interstitial H near the interface of GeO2 on Ge(110), 1.3 Å into the amorphous GeO2 from interface 2, bonded to 1 O at charge +1, bonded to 1 O at charge -1 by HISS (remark: one site in one model; one charge is only metastable; the H stays a proton, with its electrons on the stack's own atoms; its depth differs with its charge; the same calculation in HSE06 missed its lab check) => +1/-1 trap level above the germanium valence band edge 1.00 eV
H interstitial near the Ge(001) interface with HfO₂, 0.2 Å into the amorphous HfO2 from interface 1, the upper (001) face of Ge against HfO2, bonded to 1 O at charge +1, bonded to 1 O at charge -1 by HISS (remark: one site in one model; one charge is only metastable; includes a wider rearrangement of the stack; the H stays a proton, with its electrons on the stack's own atoms; its depth differs with its charge; the same calculation in HSE06 missed its lab check) => +1/0 trap level above the germanium valence band edge 1.14 eV